DFT results

With BEEF-vdW on rescaled rev-vdW-DF2 geometries, we obtain for subsurface interstitial O under the Si/Ti-terminated C54-TiSi2(131) surface (axes a < b < c, the most weakly bound atom of an adsorbed layer of 5.4 O atoms/nm² (4 per cell), with the others left on the surface, most stable site up to 2.15 Å deep) (remark: the same calculation in rev-vdW-DF2 missed its lab check on pure metals; metastable, as a structure with another adatom moved lies lower) a ΔE vs. O(ads) of 1.84 eV. Calculations on subsurface interstitial O under the Si-terminated MnP-type RhSi(011) surface (axes b < a < c, the most weakly bound atom of an adsorbed layer of 5.1 O atoms/nm² (4 per cell), with the others left on the surface, most stable site 2.15 to 4.3 Å deep) with BEEF-vdW on rescaled rev-vdW-DF2 geometries (remark: the same calculation in rev-vdW-DF2 missed its lab check on pure metals; a host atom moved far off its site; reference state: metastable, as a structure with a displaced host atom lies lower) yield a ΔE vs. O(ads) of 1.97 eV. With rev-vdW-DF2, we obtain for interstitial O in the subsurface of Al-terminated NiAl(100) (adsorbate density 4.5 O nm⁻² (3/cell), lowest-energy position of the weakest-bound atom for depths from 2.15 to 4.3 Å, remaining adsorbates on the surface) (remark: this method missed its lab check on pure metals; the layer reconstructs the surface, and other reconstructions may be lower; metastable, as a structure with a displaced host atom lies lower) a ΔE vs. O(ads) of 2.99 eV. With r2SCAN+rVV10 on rescaled rev-vdW-DF2 geometries, we obtain for subsurface interstitial O in stepped Rh(211) (adsorbate density 9.9 O nm⁻² (7/cell), lowest-energy position of the weakest-bound atom for depths from 2.15 to 4.3 Å, remaining adsorbates on the surface) (remark: the same calculation in rev-vdW-DF2 missed its lab check on pure metals; the slab may have a lower magnetic state) a ΔE vs. O(ads) of 1.92 eV. Calculations on subsurface interstitial O in stepped Ir(211) (adsorbate density 5.5 O nm⁻² (4/cell), lowest-energy position of the weakest-bound atom for depths from 2.15 to 4.3 Å, remaining adsorbates on the surface) with BEEF-vdW on rescaled rev-vdW-DF2 geometries (remark: the same calculation in rev-vdW-DF2 missed its lab check on pure metals) yield a ΔE vs. O(ads) of 3.27 eV.